Simulation summary

| Crystal | Space group | Case | Functional | Remark | Result |
|---|---|---|---|---|---|
| As2Se3 | C2/m | interstitial Mg atom (Mg_i) | DD-RSH-CAM | - | r_min(Mg–Se), charge state q = +2 2.68 Å; r_min(Mg–Se), charge state q = 0 2.54 Å |
| alpha-GeSe | - | interstitial Mg atom (Mg_i) | HSE06 hybrid DFT | this charge state isn't settled | r_min(Mg–Se), charge state q = +2 2.53 Å |
| 2H-MoSe2 | - | Mg-on-Mo substitution (Mg_Mo) | HSE06 hybrid DFT | - | r_min(Mg–Se), charge state q = 0 2.60 Å; magnitude of the Mg displacement from its lattice site for defect charge 0 0.02 Å; r_min(Mg–Se), charge state q = -1 2.60 Å; magnitude of the Mg displacement from its lattice site for defect charge -1 0.03 Å; r_min(Mg–Se), charge state q = -2 2.60 Å; magnitude of the Mg displacement from its lattice site for defect charge -2 0.04 Å |
| cubic ZnSe | - | interstitial Mg atom (Mg_i) | HSE06 hybrid DFT | - | r_min(Mg–Se), charge state q = +2 2.49 Å |
| 2H-WSe2 | - | interstitial Mg atom (Mg_i) | HSE06 hybrid DFT | - | r_min(Mg–Se), charge state q = +2 2.59 Å; r_min(Mg–Se), charge state q = +1 2.59 Å; r_min(Mg–Se), charge state q = 0 2.59 Å |